With LDA, we obtain for zinc-blende InAs in F-43m (-2.4% biaxial strain in the (001) plane) a lowest zone-center optical phonon frequency (negative if imaginary) of 219.1 cm^-1.
With SevenNet-l3i5 (machine-learned potential), we obtain for LaScAl2O6 in P4/mmm a lowest zone-center optical phonon frequency (negative if imaginary) of -253.4 cm^-1.
Calculations on Cd6Se3TeS2 in P2 with PET-OMat-S (machine-learned potential) yield a lowest zone-center optical phonon frequency (negative if imaginary) of 14.68 cm^-1.
With PET-OMAD-S (machine-learned potential), we obtain for NaYBi6 in P4/mmm a lowest zone-center optical phonon frequency (negative if imaginary) of 37.29 cm^-1.
Calculations on HP3-silicon disulfide with LDA yield a lowest zone-center optical phonon frequency (negative if imaginary) of 119.4 cm^-1, a one-third of the trace of the high-frequency dielectric tensor of 5.768, a directionally averaged long-wavelength refractive index of 2.402 and a linear birefringence (e-ray index minus o-ray index) of 0.031.
Calculations on Ni4SiPd3 in Pm with PET-OMat-S (machine-learned potential) yield a lowest zone-center optical phonon frequency (negative if imaginary) of 84.58 cm^-1.
With PET-OMat-S (machine-learned potential), we obtain for BaSrMn2O6 in P-6m2 (remark: not the ground state) a lowest zone-center optical phonon frequency (negative if imaginary) of -64.90 cm^-1.
With GGA-PBE, we obtain for InGa3Al2N6 in P-4m2 (-0.75% equibiaxial strain in (110)) a lowest zone-center optical phonon frequency (negative if imaginary) of 92.17 cm^-1.
Calculations on SnAl7 in P4/mmm with PET-OMat-S (machine-learned potential) yield a lowest zone-center optical phonon frequency (negative if imaginary) of 76.25 cm^-1.
With SevenNet-l3i5 (machine-learned potential), we obtain for Al2AsSb in P-4m2 a lowest zone-center optical phonon frequency (negative if imaginary) of 83.12 cm^-1.
Calculations on monoclinic KO3Cl with r2SCAN+D4 yield a lowest zone-center optical phonon frequency (negative if imaginary) of 56.81 cm^-1, a one-third of the trace of the high-frequency dielectric tensor of 2.267 and a directionally averaged long-wavelength refractive index of 1.506. When it is measured, the refractive index is 1.409 (monoclinic, at 589 nm, lower of two listed indices).
Calculations on ZrCuSi2 in P4/nmm with PET-MAD-S 1.6 (machine-learned potential) yield a lowest zone-center optical phonon frequency (negative if imaginary) of 142.9 cm^-1.
Calculations on Ti2CN in P4/mmm (pressure: 2 GPa) with GFN1-xTB (tight binding) yield a lowest zone-center optical phonon frequency (negative if imaginary) of 228.3 cm^-1.
With PET-OMat-S (machine-learned potential), we obtain for CoNiCuAl3 in P4mm a lowest zone-center optical phonon frequency (negative if imaginary) of 126.8 cm^-1.
Calculations on sellaite (magnesium fluoride) with PBE+U yield a lowest zone-center optical phonon frequency (negative if imaginary) of 90.96 cm^-1, a one-third of the trace of the high-frequency dielectric tensor of 1.971, a directionally averaged long-wavelength refractive index of 1.404 and a linear birefringence (e-ray index minus o-ray index) of 0.012. Experimentally, it has an electronic permittivity of 1.9 (rutile), a refractive index of 1.37 (at 2200 nm, Irtran-1) and a size of the birefringence of 0.012 (single crystal, at 589.3 nm).
With GGA-PBE, we obtain for YAgO2 in P6_3/mmc (+1.2% equibiaxial strain in (0001)) a lowest zone-center optical phonon frequency (negative if imaginary) of 31.08 cm^-1, a one-third of the trace of the high-frequency dielectric tensor of 4.882, a directionally averaged long-wavelength refractive index of 2.209 and a linear birefringence (e-ray index minus o-ray index) of -0.052.
With PET-OMAD-S (machine-learned potential), we obtain for Cd3Ag3AsP2 in P-6 a lowest zone-center optical phonon frequency (negative if imaginary) of -80.33 cm^-1.
Calculations on a 2D sheet of titanium ditelluride (TiTe2) with r2SCAN+SOC yield a lowest zone-center optical phonon frequency (negative if imaginary) of 97.65 cm^-1.
With GGA-PBEsol, we obtain for calcium hexaboride (CaB6) in Pm-3m a lowest zone-center optical phonon frequency (negative if imaginary) of 122.4 cm^-1.
Calculations on InAlSb2 in P-4m2 ([001]–[110] shear strain: +4.5%) with PBEsol+D3(BJ) yield a lowest zone-center optical phonon frequency (negative if imaginary) of 42.11 cm^-1.
Calculations on HfTaSi8C10 in Cm with GFN1-xTB (tight binding) yield a lowest zone-center optical phonon frequency (negative if imaginary) of 86.92 cm^-1.
With MACE-MPA-0 (machine-learned potential), we obtain for IrPt2Ni2Si4 in P3m1 a lowest zone-center optical phonon frequency (negative if imaginary) of 29.03 cm^-1.
Calculations on Ge2Y2Te5 in P-3m1 (+1.5% biaxial strain in the (0001) plane) with rVV10 yield a lowest zone-center optical phonon frequency (negative if imaginary) of -57.95 cm^-1.
Calculations on ReO3-type tungsten(VI) oxide (-2.4% [111] uniaxial strain) with GGA-PBE (remark: doubtful) yield a lowest zone-center optical phonon frequency (negative if imaginary) of -311.8 cm^-1.
Calculations on hexagonal-diamond germanium (+1.2% equibiaxial strain in (0001)) with GGA-PBE yield a lowest zone-center optical phonon frequency (negative if imaginary) of 52.76 cm^-1.
Calculations on HgZnS2 in R3m (pressure: 4 GPa) with Stillinger-Weber (force field) yield a lowest zone-center optical phonon frequency (negative if imaginary) of 85.67 cm^-1.
With MACE-MPA-0 (machine-learned potential), we obtain for MgNiPCl in I-4m2 a lowest zone-center optical phonon frequency (negative if imaginary) of -91.75 cm^-1.
Calculations on Sn2GeSiO8 in R3m with rigid-ion Morse (force field) yield a lowest zone-center optical phonon frequency (negative if imaginary) of -44.49 cm^-1.
Calculations on α-quartz silica in P3_221 (+2.4% equibiaxial strain in (0001)) with GGA-PBE (remark: doubtful) yield a lowest zone-center optical phonon frequency (negative if imaginary) of 71.67 cm^-1.
With GGA-PBEsol, we obtain for cadmium zirconate (CdZrO3) in R3c a lowest zone-center optical phonon frequency (negative if imaginary) of 86.19 cm^-1.
Calculations on vacancy-ordered double perovskite Cs2SnCl6 in Fm-3m (-3% biaxial strain in the (110) plane) with PET-OMAD-S (machine-learned potential) yield a lowest zone-center optical phonon frequency (negative if imaginary) of 35.17 cm^-1.
With CHGNet 0.3.0+D3(BJ) (machine-learned potential), we obtain for gallium antimonide-I (-1.5% equibiaxial strain in (111)) a lowest zone-center optical phonon frequency (negative if imaginary) of 118.1 cm^-1.